Simulation summary

| compound | system | method | remark | shortest Al-C bond distance [angstrom] | longest Al–C bond length [angstrom] | r(Al_ads–N_surf) [angstrom] | height h above the top non-H atom of the adsorbate-free slab [angstrom] |
|---|---|---|---|---|---|---|---|
| clean c-TaN(100) with a distorted structure | Al atom (bonded to 3 C, and to N of the surface) of intact adsorbed AlEt3, surface coverage 0.65 nm⁻² | r²SCAN+rVV10 | the thin slab distorts; the surface is metastable, as it has a lower form | 1.97 | 2.07 | 1.89 | 1.9 |